La3CoRu (space group P21/m)
functional: DFT (r2SCAN)
shear modulus G: 13.2 GPa
Young's modulus: 36.4 GPa
Poisson's ratio σ: 0.38
calculated density: 7.53 g/cm^3
bulk modulus (K): 47.5 GPa
universal anisotropy: 2.0

monoclinic lithium calcium tantalum sulfide Li₃Ca₂TaS₆ (space group #12)
functional: r2SCAN with spin–orbit coupling
SOC-corrected r2SCAN band gap: 1.64 eV

monoclinic sodium bismuth neptunium oxide Na₂BiNpO₆ (space group #14)
functional: r2SCAN shifted to the HSE06 gap with spin–orbit coupling
static refractive index n(0): 2.42
electronic part of the relative permittivity (ε_el): 5.85
optical constant n at 589 nm: 2.64
Δn(λ → ∞): 0.019
birefringence at 589 nm: 0.123
photon energy hν at the 1 per micron onset of direct absorption: 1.72 eV

tetragonal Y₃Rh₂ intermetallic (space group #140)
functional: DFT (r2SCAN)
yttrium 4d density of states at the Fermi energy per eV per yttrium atom: 0.64
rhodium 4d density of states at the Fermi energy per eV per rhodium atom: 0.21